Simulation summary

Within MACE-MPA-0 (machine-learned potential), the neutral point defect V_Te in chalcopyrite LiInTe2 (32-atom supercell, referenced to the pure elements) is found to have a formation energy of 1.97 eV.

Within revPBE, YScInN3(11-20) [#156] (film thickness 10.1 Å) is found to have an ionization energy of 3.22 eV.

Within r²SCAN+D3(BJ), As substituting for Sb in rhombohedral SbI3 [R-3] (1 in 8) is found to have a substitution energy of 0.76 eV.

Within HSE06@PBE, a two-dimensional structure of Ge2Sb4Se3Te5 (remark: doubtful) is found to have an ionization energy of 5.88 eV.

Within r²SCAN+D4, the (010) surface of Li3Al2GaO6 [C2/m] (4.3 Å film) is found to have a calculated smallest direct gap of 3.074 eV.

Experiment gives unstrained SrTiO3 (perovskite) a band gap of 3.2 eV (indirect, approximate). Within optB88-vdW, SrTiO3 [P4/mmm] (under -0.75% of biaxial strain in the (001) plane) is found to have a calculated widest gap near the Fermi level of 1.905 eV and a calculated gap between filled and empty levels of 1.905 eV.

TaGe2(0001) [#180] (film thickness 9.0 Å) was studied in PBE, where its density of states within about 0.2 eV of the Fermi level equals 0.798 states/eV per atom.

MoW2O9 [#65] was studied in PBE, where its volume equals 15.2 Å³/atom.

A neutral H interstitial in Cu [Fm-3m] (27-atom cell, from the pure elements) was studied in LDA (remark: doubtful: it includes the strain energy of another functional's geometry), where its formation energy equals 0.04 eV.

The point defect Pb_Cd in hcp Cd (doped at 1 in 36, biaxially strained by +2% in the (0001) plane) was studied in PET-OMat-S (machine-learned potential), where its substitution energy equals 0.33 eV.

In the lab, SiO2 (α-quartz, P3121) shows a formation enthalpy of -911 kJ/mol (298 K). β-tridymite SiO2 [P63/mmc] was studied in SevenNet-l3i5 (machine-learned potential), where its formation energy equals -2.79 eV/atom.

Within PBE0@PBE, Cs3BrI2(100) [#65] (film thickness 9.4 Å) is found to have an ionization energy of 5.83 eV.

Within PBEsol, Al2CS [R3m] is found to have a mean electronic relative permittivity of 7.170.

Within PET-OMat-S (machine-learned potential), Au3Ag2Cu7 [#115] is found to have a shear modulus (Hill average) of 31.95 GPa, a Young's modulus (Hill average) of 88.49 GPa, an elastic constant C11 of 148.9 GPa, an elastic constant C12 of 124.3 GPa, an elastic constant C13 of 111.3 GPa and an elastic constant C33 of 162.3 GPa.

Within rigid-ion Morse (force field), MgZnSc4O8 [F-43m] is found to have a volume of 11.9 Å³/atom.

NbSiC2(11-20) [#186] (film thickness 6.4 Å) was studied in PBE, where its work function equals 3.76 eV.